First-principles data

At the HSE06 on r²SCAN+rVV10 geometries level, a Pbcn Hf$_{0.5}$Zr$_{0.5}$O$_2$ (100) slab in vacuum (6 cation layers) (orientation referred to a 4.9 Å × 5.7 Å × 5.2 Å cell, cation planes alternately Hf and Zr, 1 surface O per 30 Å² on each face replaced with 2 F apiece) (remark: not checked against measurements) shows a surface energy (mean of both faces, relative to the crystal and free HF and H2O at 0 K) of 0.41 J/m2, an energy relative to the bulk monoclinic (P21/c) phase and free HF and H2O at 0 K of 209.6 meV per cation, an energy of the crystal that it was cut from relative to the bulk monoclinic (P21/c) phase of 84.1 meV per cation and a magnitude of the difference between its faces' vacuum levels of 0.00 eV.